Within HSE06 ΔSCF, an O atom (bonded to 3 Al at 1.79 to 1.91 Å; 1.1 Å into the amorphous Al2O3 from the SiO2/Al2O3 interface nearest the channel's lower face) in a stack of Al2O3/SiO2 on Si(001) (remark: atoms' shifts narrowly missed their lab check; one small model of the interface; includes this model's interface dipole) is found to have an O 1s binding energy minus its mean inside the amorphous SiO₂ on the top side of the channel of -1.21 eV.